CsCl-type RuSi: theory against experiment

Lattice constant a. Calculations give 2.893 Å with DFT-LDA, 2.936 Å with DFT (PBE), 2.915 Å with r2SCAN meta-GGA and 2.91 Å with DFT (PBEsol). Experiment gives 2.9 Å (α, CsCl type) and 2.909 Å (CsCl type).

Density. Calculations give 8.7 g/cm³ with DFT (PBEsol), 8.92 g/cm³ with HSEsol, 8.471 g/cm³ with DFT (PBE), 8.85 g/cm³ with DFT-LDA, 8.77 g/cm³ with r2SCANh, 8.72 g/cm³ with r2SCAN+rVV10 and 8.67 g/cm³ with r2SCAN meta-GGA. Experiment gives 8.5 g/cm³ (β, B2).